DFT results

With r²SCAN+rVV10 with HSE06 band edges, we obtain for the point defect V_{Cd} in orthorhombic HgCd2Te2Se [Cmc21] (remark: further charges may be stable) a FWHM at 300 K of the luminescence from hole capture by a centre of charge -1 of 0.27 eV.

Calculations on the (10-14) surface of Ba3SrNb2O9 [P63/m] (ending in 2 O over O) with r²SCAN yield an occupied surface-state level above the bulk VBM of 0.39 eV, an E_CBM − ESS (lowest unoccupied surface state) of 0.50 eV and a scalar surface stress ½ Tr f (positive if tensile) of 0.7 N/m.

With HSE06, we obtain for the (100) surface of KNa2FeO3 [Pnma] (ending in half a plane of Na4O2 over KFeO, from the bulk band edges) a conduction band minimum below the vacuum level of -0.01 eV.

With r²SCAN with HSE06 band edges, we obtain for the point defect Si_{Ga} in luzonite Ga3AlAs4 [P-43m] a donor level (1+/0) above Ev of 1.65 eV and a donor ionization energy (1+/0) of 0.01 eV.

Calculations on the (110) facet of cubic Gd2O3 [Ia-3] (GdO2-terminated, with O beneath, from the bulk band edges) with HSE06 yield a conduction band minimum below the vacuum level of 0.56 eV. In the lab, Gd2O3 (Ia-3) shows an electron affinity of 2.5 eV.

Calculations on the (10-1) facet of monoclinic Ca4SiN4 [P21/c] (Si-terminated, with N beneath) with r²SCAN yield a surface energy of 1.23 J/m^2.

Calculations on the (V_{O}–N_{O}) defect complex in rocksalt MgO with r²SCAN yield a pairing energy (isolated defects minus complex) for (N_{O}–V_{O})^{••} from N_{O}^{×} + V_{O}^{••} of 0.29 eV, a pairing energy (isolated defects minus complex) for (N_{O}–V_{O})^{•} from N_{O}′ + V_{O}^{••} of 1.25 eV, a pairing energy (isolated defects minus complex) for (N_{O}–V_{O})^{×} from N_{O}′ + V_{O}^{•} of 0.63 eV and a pairing energy (isolated defects minus complex) for (N_{O}–V_{O})′ from N_{O}′ + V_{O}^{×} of 0.06 eV.

Calculations on the (001) facet of tetragonal HfTiO4 [I-4m2] (O-terminated, with Ti beneath, from the bulk band edges) with HSE06 yield a valence band maximum below the vacuum level of 7.66 eV.

With r²SCAN+rVV10 with HSE06 band edges, we obtain for interstitial H in GaS [P-6m2] a zero-phonon line for hole capture in charge state 0 of 1.50 eV and a Franck-Condon shift dFC for capture of a hole by a center of charge 0 of 1.76 eV.

Calculations on the (001) facet of orthorhombic Rb2Pd3Se4 [Fddd] (Rb-terminated, with 2 Se beneath) with r²SCAN+rVV10 yield a scalar surface stress ½ Tr f (positive if tensile) of 0.2 N/m.

Calculations on the (010) facet of orthorhombic Hg4Te3Se [Pmn21] (Hg2Te2-terminated, with HgTeSe beneath) with r²SCAN+rVV10 yield a Hg surface-atom displacement along the outward normal, referenced to the slab center of -0.69 Å and a Te surface-atom displacement along the outward normal, referenced to the slab center of 0.28 Å.

With r²SCAN+rVV10, we obtain for the (10-11) surface of BiSb2Te4 [R-3m] (ending in Te over Sb, Te and Bi) a Te surface-atom displacement along the outward normal, referenced to the slab center of -0.66 Å.

With r²SCAN+U, we obtain for the (10-10) facet of trigonal CsV(SO4)2 [P-3] (O-terminated, with SO beneath, from the bulk band edges) a valence band maximum below the vacuum level of 6.75 eV.

With r²SCAN, we obtain for the neutral point defect V_{La} in tetragonal La2RuRh3Si4 [P-4m2] (lanthanum-rich environment) a formation energy E_f of 4.29 eV.

With DD-RSH-CAM, we obtain for the point defect V_{Hg} in monoclinic Cu2HgSiTe2S2 [C2] a double acceptor level (1−/2−) above Ev of 0.59 eV and a double acceptor level (1−/2−) below Ec of 0.70 eV.

With r²SCAN with HSE06 band edges, we obtain for the point defect F_{O} in monoclinic LaSbO4 [P21/c] (Wyckoff position 4e (0.09, 0.12, 0.33), at the chemical potential limit most favorable to the defect) a formation energy in the +1 charge state with the Fermi level at the valence band maximum of -2.28 eV, a formation energy in the 0 charge state with the Fermi level at the valence band maximum of 1.71 eV and a formation energy in the -1 charge state with the Fermi level at the valence band maximum of 4.89 eV.